Simulation summary

gas-phase reaction ZnHPh → Zn + C6H6 by r2SCAN-D4//PBE0-D3(BJ) (remark: not checked against measurements) => ΔrH(298 K) -17.8 kJ mol⁻¹
B3 aluminium arsenide, vacancy on the As sublattice, charge +3 by HSE06 (remark: a lower structure may have been missed; this charge state may not be the stable one) => aluminum–vacancy separation for the 4 closest aluminum atoms 3.04 Å
polar orthorhombic (Pca21) HfO2 with La on 12.5% of the cation sites and F on 6.25% of the anion sites, stress-free, one quasi-random Hf28La4O60F4 cell, uniform polarization reversal through the tetragonal structure by PBEsol (remark: the same calculation in r2SCAN+rVV10 missed its lab check; the tetragonal structure is distorted; real films switch at far lower fields) => intrinsic coercive field from the maximum slope of the switching path, forward 16.8 MV/cm, Ec (intrinsic, max. path slope, backward) 9.7 MV/cm
bare Ru(0001), B atom (in B2H5; bonded to 3 H and B, and to 2 Ru of the surface) of reacted B2H6 (split into B2H5 (on Ru) and H (on Ru)), coverage 0.99 per nm² by RPBE ΔSCF on r2SCAN+rVV10 geometries (remark: not checked against measurements; other products may be lower) => B 1s XPS chemical shift vs. B bonded to 4 H and B in B2H6 vapor with the adsorbate-free substrate's work function added -2.92 eV